Simulation summary

YCoC2 in Amm2, (111) surface, no spin by r2SCAN → surface energy 1.65 J m-2
BiMg2VO6 in Cmcm, (201) surface by r2SCAN → surface energy 0.92 J m-2
AgC3N3O(012) surface in Pbca by r2SCAN (remark: perhaps lowered by a distortion) → surface energy 0.20 J m-2
LaRhIn in P-62m, (21-31) surface by r2SCAN → surface energy 1.04 J m-2
Co2Th5(100) surface in C2/c, no spin by r2SCAN → surface energy 1.20 J m-2
BiLa3O6(0001) surface in R-3 by r2SCAN → surface energy 0.64 J m-2
ordered Mg0.5Cd0.5Se0.5S0.5(11-20) surface in P3m1 by r2SCAN+rVV10 → surface energy 0.53 J m-2
Ge2LaNi3(101) surface in Imma, no spin by r2SCAN → surface energy 0.98 J m-2
BaLa2Te4(001) surface in Pnma by r2SCAN → surface energy 0.37 J m-2
GeIn2N4Zn(101) surface in I-42m by r2SCAN → surface energy 1.94 J m-2
AlTa3(210) surface in Pm-3n by r2SCAN → surface energy 2.40 J m-2
hollandite titanium(IV) oxide(110) surface by r2SCAN → surface energy 0.42 J m-2 [measured: TiO2 (rutile, P42/mnm): mean surface energy = 2.2 J/m² (calorimetry)]
O7Ta2Zn2(110) surface in Fd-3m by r2SCAN (remark: perhaps lowered by a distortion) → surface energy 0.78 J m-2
Bi5Cd2In(20-1) surface in Cm by r2SCAN+rVV10 → surface energy 0.50 J m-2
Be8Cd8Sn16SbP31 in P1, (010) surface by r2SCAN (remark: may be polar) → surface energy 0.86 J m-2
O13Ti8(11-23) surface in R-3 by r2SCAN+rVV10 → surface energy 0.98 J m-2
MoAl2 in Cmcm, (131) surface by r2SCAN → surface energy 2.06 J m-2
CaNi7O12(100) surface in Im-3 by r2SCAN → surface energy 1.37 J m-2
Mg4Mn5Te3O18 in P-1, (001) surface by r2SCAN → surface energy 0.89 J m-2
Fe12P7Zr2(11-20) surface in P-6 by r2SCAN → surface energy 2.05 J m-2
BiInTe(01-15) surface in P-3m1 by r2SCAN → surface energy 0.32 J m-2
K2MnO7V2(101) surface in P-421m by r2SCAN+U → surface energy 0.44 J m-2
Rh6Ti5V(112) surface in Immm by r2SCAN → surface energy 2.27 J m-2
Bi2NiO6(101) surface in P42/mnm by r2SCAN+U (remark: may be polar) → surface energy 1.10 J m-2
Au8Sn3 in R-3c, (01-12) surface by r2SCAN → surface energy 0.37 J m-2
Sr2CaAlO4F in Fmmm, (111) surface by r2SCAN (remark: may be polar) → surface energy 1.62 J m-2
Ba2Si (dibarium silicide) in Pnma, (210) facet by r2SCAN → surface energy 0.55 J m-2
As3Se4 in C2/m, (31-1) surface by r2SCAN+rVV10 (remark: perhaps lowered by a distortion) → surface energy 0.16 J m-2
GaPd6Pt3(113) surface in P21/m by r2SCAN → surface energy 1.54 J m-2
P4O8 in C2/c, (010) surface by r2SCAN+rVV10 → surface energy 0.19 J m-2
InY2Zn16(0001) surface in R3m by r2SCAN → surface energy 1.09 J m-2
Mo7Nb3(20-1) surface in C2/m by r2SCAN+rVV10 → surface energy 3.56 J m-2